copper(I) dicyanamide (space group No. 63) | r2SCAN+D3(BJ) (remark: doubtful) | hole mass (harmonic mean over directions) 0.994 m_e
potassium metaphosphate (space group No. 160) | SCAN | hole mass (harmonic mean over directions) 2.860 m_e
BeCu2GeSeS3 (space group No. 8) | hybrid DFT (HSE06) | hole mass (harmonic mean over directions) 0.456 m_e | energy of mixing from BeCu2GeS4 and BeCu2GeSe4 in the I-42m structure 4.848 meV/atom
Rb2LaYO4 (space group No. 10) | DFT (PBEsol) | hole mass (harmonic mean over directions) 1.076 m_e | shear modulus (Hill average) 43.03 GPa | Young's modulus (Hill average) 109.2 GPa | highest zone-centre vibration of the computed cell 474.1 cm⁻¹ | Poisson's ratio (Hill average) 0.269 | longitudinal speed of sound in a polycrystal 5.054 km/s
HSbS2 (space group C2/m) | rVV10 (remark: doubtful) | hole mass (harmonic mean over directions) 1.030 m_e
Gd3GaO6 (space group Cm) | hybrid DFT (HSE06) (remark: doubtful) | hole mass (harmonic mean over directions) 1.209 m_e
Hf2SnSSe5 (space group P3m1) | rVV10 | hole mass (harmonic mean over directions) 0.292 m_e | shear modulus (Hill average) 20.44 GPa | Young's modulus (Hill average) 51.37 GPa | elastic constant C11 110.5 GPa | elastic constant C12 25.75 GPa
InGaAlN3 (space group No. 8) | DFT (PBEsol) (remark: doubtful) | hole mass (harmonic mean over directions) 0.395 m_e
Na2YBiO4 (space group No. 10) | DFT (r2SCAN) | hole mass (harmonic mean over directions) 1.049 m_e
ordered Rb0.5Na0.5TaO3 (space group No. 225) | MGGAC (remark: doubtful) | hole mass (harmonic mean over directions) 1.519 m_e
HfZrPtS6 (space group P3m1) | r2SCAN+D3(BJ) | hole mass (harmonic mean over directions) 1.035 m_e
NaAlHfO4 (space group No. 82) | DFT (r2SCAN) (remark: doubtful) | hole mass (harmonic mean over directions) 3.870 m_e
MgCd6O7 (space group No. 44) | r2SCAN+D4 | hole mass (harmonic mean over directions) 0.337 m_e
SrCa2As2 (space group P-3m1) | optB88-vdW | hole mass (harmonic mean over directions) 0.519 m_e | shear modulus (Hill average) 22.36 GPa | Young's modulus (Hill average) 56.38 GPa | elastic constant C11 71.17 GPa | elastic constant C12 31.37 GPa
NaHgSbS4 (space group No. 82) | mTASK (remark: doubtful) | hole mass (harmonic mean over directions) 2.493 m_e
Rb3LuCl6 (space group No. 148) | DFT-LDA | hole mass (harmonic mean over directions) 1.358 m_e